First-principles data

| Crystal | Case | Method | Remark | Average Zn–ligand bond length [Å] | Shortest Zn bond length [Å] | Effective coordination number of Zn | Maximum deviation of zinc from its ideal crystallographic position [Å] | Average Mg–ligand bond length [Å] | Shortest Mg bond length [Å] |
|---|---|---|---|---|---|---|---|---|---|
| Zn-alloyed rock-salt MgO containing 8 Zn in place of Mg per 16 formula units | SG P1, 1 SQS cell, unstressed | r2SCAN+rVV10 | not checked against measurements | 2.124 | 2.106 | 6 | 0.01 | 2.100 | 2.086 |